Simulation summary

crystal; space group; case; method; single-axis r.m.s. atomic displacement √⟨u²⟩ of Hf at T = 298 K (r2SCAN meta-GGA) [Å]
HfB12; Fm-3m; element: Hf; r²SCAN, harmonic; 0.08